First-principles data

## CaO4 (P2/m)
SevenNet-0 (machine-learned potential) results
remark: doubtful: it relaxed to a cell whose proportions differ from the given one's by over 8%
lowest q = 0 optical phonon frequency ν_opt (minus sign if imaginary): 23.42 cm^-1

## CdTiTeO6 (P312)
DFT-PBEsol results
lowest q = 0 optical phonon frequency ν_opt (minus sign if imaginary): 78.82 cm^-1

## Sc6GeSe2S3 (C2/m)
DFT-PBEsol results
lowest q = 0 optical phonon frequency ν_opt (minus sign if imaginary): 112.9 cm^-1

## Sc2MnGe2 (P4/mbm)
DFT-PBEsol results
remark: not the ground state
lowest q = 0 optical phonon frequency ν_opt (minus sign if imaginary): 101.4 cm^-1

## RuCo4Ni3 (Pmm2)
PET-OMat-S (machine-learned potential) results
lowest q = 0 optical phonon frequency ν_opt (minus sign if imaginary): 75.22 cm^-1

## NbRh2Al3 (P4/mmm)
DFT-PBEsol results
lowest q = 0 optical phonon frequency ν_opt (minus sign if imaginary): 115.3 cm^-1

## KPtF6 (R-3)
SevenNet-0 (machine-learned potential) results
lowest q = 0 optical phonon frequency ν_opt (minus sign if imaginary): 66.56 cm^-1

## KIrS2 (R-3m)
MACE-MPA-0 (machine-learned potential) results
lowest q = 0 optical phonon frequency ν_opt (minus sign if imaginary): 99.78 cm^-1

## Zr3RhGa5 (P-62m)
PET-OMat-S (machine-learned potential) results
lowest q = 0 optical phonon frequency ν_opt (minus sign if imaginary): 107.9 cm^-1

## Fe4PdNi7 (P-1)
DFT-PBEsol results
lowest q = 0 optical phonon frequency ν_opt (minus sign if imaginary): 105.4 cm^-1

## Nb2MoGa2 (P4/mbm)
SevenNet-0 (machine-learned potential) results
lowest q = 0 optical phonon frequency ν_opt (minus sign if imaginary): 38.44 cm^-1

## ScNiAl4 (P2_1/m)
MACE-MPA-0 (machine-learned potential) results
lowest q = 0 optical phonon frequency ν_opt (minus sign if imaginary): 120.6 cm^-1

## LaPtGa2 (Cmcm)
DFT-PBEsol results
lowest q = 0 optical phonon frequency ν_opt (minus sign if imaginary): 57.99 cm^-1

## Hf3Mo2Pd (Cmmm)
MACE-MPA-0 (machine-learned potential) results
lowest q = 0 optical phonon frequency ν_opt (minus sign if imaginary): 69.67 cm^-1

## Hf2PdNi3Al2 (P3m1)
PET-OMat-S (machine-learned potential) results
lowest q = 0 optical phonon frequency ν_opt (minus sign if imaginary): 94.44 cm^-1

## BaMgAu (P4/nmm)
DFT-PBEsol results
lowest q = 0 optical phonon frequency ν_opt (minus sign if imaginary): 48.44 cm^-1

## MgSc4PtCu2 (R-3m)
PET-OMat-S (machine-learned potential) results
lowest q = 0 optical phonon frequency ν_opt (minus sign if imaginary): 43.25 cm^-1

## Pt3AuZn2 (P4/mmm)
DFT-PBEsol results
lowest q = 0 optical phonon frequency ν_opt (minus sign if imaginary): 57.36 cm^-1

## FeCo6Ni2 (Immm)
DFT-PBEsol results
lowest q = 0 optical phonon frequency ν_opt (minus sign if imaginary): 113.7 cm^-1

## CaRhGa3 (I4mm)
PET-OMat-S (machine-learned potential) results
lowest q = 0 optical phonon frequency ν_opt (minus sign if imaginary): 76.31 cm^-1

## Cr4N (Fdd2)
DFT-PBEsol results
lowest q = 0 optical phonon frequency ν_opt (minus sign if imaginary): 102.0 cm^-1

## Ta2NbWC4 (R3m)
DFT-PBEsol results
lowest q = 0 optical phonon frequency ν_opt (minus sign if imaginary): 75.84 cm^-1

## MnPdGa2 (P4/mmm)
PET-OMat-S (machine-learned potential) results
lowest q = 0 optical phonon frequency ν_opt (minus sign if imaginary): 90.73 cm^-1

## Ti3Ni2 (P4/mmm)
DFT-PBEsol results
lowest q = 0 optical phonon frequency ν_opt (minus sign if imaginary): 60.96 cm^-1